amorphous In-Ga-O with In:Ga = 2:1, O atom (neighbours In at 2.09 Å (which has 4 O), In at 2.11 Å (6 O), In at 2.29 Å (5 O), In at 2.49 Å (7 O); 2.86 Å from the defect) at an O vacancy holding two H (charge 0; as two H on metals; the missing O was bonded to 2 In and 2 Ga; nearest metals In at 1.9 Å, Ga at 2.1 Å, In at 2.1 Å, Ga at 2.9 Å and Ga at 3.4 Å) by HSE06 ΔSCF on r²SCAN geometries (remark: not checked against measurements; a learned potential made the glass; includes a lasting rearrangement of the glass) → EB(O 1s) − ⟨EB(O 1s, defect-free film)⟩ -0.86 eV
a-In–Ga–Zn–O with cation ratio In:Ga:Zn = 3:1:1, O atom (neighbours Ga at 1.93 Å (which has 5 O), Zn at 2.08 Å (5 O), In at 2.18 Å (6 O), In at 2.34 Å (6 O)), no defects, quench #7 by HSE06 ΔSCF on r²SCAN geometries (remark: not checked against measurements; a learned potential made the glass) → EB(O 1s) − ⟨EB(O 1s, defect-free film)⟩ -0.63 eV
a-In–Ga–Zn–O with cation ratio In:Ga:Zn = 2:3:1, O atom (neighbours Zn at 1.92 Å (which has 4 O), Ga at 1.95 Å (4 O), In at 2.19 Å (5 O), In at 2.46 Å (6 O); 2.85 Å from the defect) at an O vacancy (charge 0; the missing O was bonded to 1 In and 2 Ga; nearest metals Ga at 1.6 Å, In at 1.7 Å, Ga at 2.2 Å, Zn at 2.9 Å and In at 3.1 Å) by LAK ΔSCF on r²SCAN geometries (remark: not checked against measurements; a learned potential made the glass) → EB(O 1s) − ⟨EB(O 1s, defect-free film)⟩ 0.48 eV
amorphous In-Ga oxide (In:Ga = 3:1), O atom (neighbours In at 2.07 Å (which has 5 O), In at 2.13 Å (6 O), In at 2.14 Å (5 O)), defect-free, quenched sample 8 by LAK ΔSCF on r²SCAN geometries (remark: not checked against measurements; a learned potential made the glass) → EB(O 1s) − ⟨EB(O 1s, defect-free film)⟩ -0.22 eV